DFT results

According to G0W0 from r2SCAN, NaLaO₂ [#141] has a least direct gap by G0W0 from r2SCAN of 5.34 eV and an excess of the least direct gap over the band gap by G0W0 from r2SCAN of 0.00 eV. At the r²SCAN level, BaPb₂F₆ [#139] shows a net magnetic moment of 0.00 μB per atom. At the r2SCAN+rVV10, for one domain at 0 K level, LiY3SiSe7 [P63] shows a size of the longitudinal piezoelectric coefficient d along c of 91.5 pC/N. According to GGA-PBEsol, CsPbClF₂ [#99] has a density of 5.07 g/cm³.